{"compound": "In2TiO5", "space_group": "Cmcm", "system": "F substituting for O (2-fold site), 1 in 30", "method": "DFT (r2SCAN)", "a-axis lattice constant [angstrom]": 3.888, "b lattice parameter [angstrom]": 10.70, "unit cell dimension c [angstrom]": 10.37, "average distance from the dopant site to its 2 nearest neighbors [angstrom]": 2.153, "relative change in volume per atom [%]": 1.023}
{"compound": "Pt4S4Se3Te", "space_group": "P3m1, trigonal", "system": "platinum-site chromium (next to 6 Se), 1 of 12 replaced", "method": "rVV10", "a-axis lattice constant [angstrom]": 3.751, "unit cell dimension c [angstrom]": 20.47, "average distance from the dopant site to its 6 nearest neighbors [angstrom]": 2.542, "relative change in volume per atom [%]": -1.237}
{"compound": "Ni2AgCuIn8", "space_group": "P422, tetragonal", "system": "nickel-site gold (site 2 of 2), 1 of 4 replaced", "method": "DFT (r2SCAN)", "a-axis lattice constant [angstrom]": 6.670, "unit cell dimension c [angstrom]": 5.421, "average distance from the dopant site to its 10 nearest neighbors [angstrom]": 2.848, "relative change in volume per atom [%]": 2.427}
{"compound": "CdZnSi2P4", "space_group": "I-4", "system": "Sb substituting for Zn, 1 in 5", "method": "DFT (r2SCAN)", "a-axis lattice constant [angstrom]": 5.631, "unit cell dimension c [angstrom]": 10.34, "average distance from the dopant site to its 4 nearest neighbors [angstrom]": 2.685, "relative change in volume per atom [%]": 2.092}
{"compound": "MgAl2O4", "space_group": "I41/amd, tetragonal", "system": "magnesium-site arsenic, 1 of 4 replaced", "method": "DFT (r2SCAN)", "a-axis lattice constant [angstrom]": 5.774, "unit cell dimension c [angstrom]": 8.188, "average distance from the dopant site to its 4 nearest neighbors [angstrom]": 2.123, "relative change in volume per atom [%]": 3.572}
{"compound": "ScSi", "space_group": "Pnma", "experimental value": "ScSi (Cmcm): density = 3.363 g/cm³ (X-ray)", "method": "DFT (r2SCAN)", "a-axis lattice constant [angstrom]": 7.398, "b lattice parameter [angstrom]": 3.663, "unit cell dimension c [angstrom]": 5.344, "volumetric mass density [g/cm³]": 3.350, "average nearest-neighbor distance ⟨dNN⟩ [angstrom]": 2.591, "minimum nearest-neighbour distance [angstrom]": 2.413}
{"compound": "Nb4W5", "space_group": "I4/mmm, tetragonal", "method": "DFT (r2SCAN)", "a-axis lattice constant [angstrom]": 9.676, "unit cell dimension c [angstrom]": 3.208, "volumetric mass density [g/cm³]": 14.27, "average nearest-neighbor distance ⟨dNN⟩ [angstrom]": 2.760, "mean bond length at the Nb site for 14-fold coordination [angstrom]": 2.987}
{"compound": "BaScAu", "space_group": "P4/nmm, tetragonal", "system": "scandium-site lutetium, 1 of 8 replaced", "method": "DFT (r2SCAN)", "a-axis lattice constant [angstrom]": 4.893, "unit cell dimension c [angstrom]": 7.626, "average distance from the dopant site to its 4 nearest neighbors [angstrom]": 2.847, "relative change in volume per atom [%]": 0.856}
{"compound": "TaNbSi", "space_group": "Fmmm, orthorhombic", "system": "tantalum-site zirconium, 1 of 12 replaced", "method": "DFT (r2SCAN)", "a-axis lattice constant [angstrom]": 5.087, "b lattice parameter [angstrom]": 8.770, "unit cell dimension c [angstrom]": 8.754, "average distance from the dopant site to its 15 nearest neighbors [angstrom]": 3.054, "relative change in volume per atom [%]": 0.742}
{"compound": "Cd6HgSeTe6", "space_group": "R3m, rhombohedral", "system": "tellurium-site bromine (site 4 of 6), 1 of 18 replaced", "method": "DFT (r2SCAN)", "a-axis lattice constant [angstrom]": 4.610, "unit cell dimension c [angstrom]": 78.91, "average distance from the dopant site to its 4 nearest neighbors [angstrom]": 3.016, "relative change in volume per atom [%]": 0.744}
{"compound": "MgCd4S3Se2", "space_group": "P1", "method": "DFT-PBEsol", "a-axis lattice constant [angstrom]": 4.167, "b lattice parameter [angstrom]": 4.167, "unit cell dimension c [angstrom]": 17.18}
{"compound": "SrAl2Te4", "space_group": "Cccm, orthorhombic", "method": "hybrid DFT (HSE06)", "a-axis lattice constant [angstrom]": 6.737, "b lattice parameter [angstrom]": 11.82, "unit cell dimension c [angstrom]": 11.85}
{"compound": "Mg3PtAu2", "space_group": "P4/mmm, tetragonal", "method": "DFT (r2SCAN)", "a-axis lattice constant [angstrom]": 3.189, "unit cell dimension c [angstrom]": 9.914, "volumetric mass density [g/cm³]": 10.90, "average nearest-neighbor distance ⟨dNN⟩ [angstrom]": 2.779, "minimum nearest-neighbour distance [angstrom]": 2.730}
{"compound": "HfPt3Pd4", "space_group": "C2/m, monoclinic", "method": "DFT (r2SCAN)", "a-axis lattice constant [angstrom]": 16.20, "b lattice parameter [angstrom]": 4.020, "unit cell dimension c [angstrom]": 3.938}
{"compound": "ScInS3", "space_group": "Cc, monoclinic", "system": "sulfur-site phosphorus (next to 2 In and 1 Sc), 1 of 18 replaced", "method": "r2SCAN+D3(BJ)", "a-axis lattice constant [angstrom]": 3.873, "b lattice parameter [angstrom]": 19.01, "unit cell dimension c [angstrom]": 6.314, "average distance from the dopant site to its 3 nearest neighbors [angstrom]": 2.670, "relative change in volume per atom [%]": 0.032}
{"compound": "Ca2Rh4NiB4", "space_group": "Fmmm, orthorhombic", "method": "DFT (r2SCAN)", "a-axis lattice constant [angstrom]": 5.481, "b lattice parameter [angstrom]": 9.314, "unit cell dimension c [angstrom]": 11.23}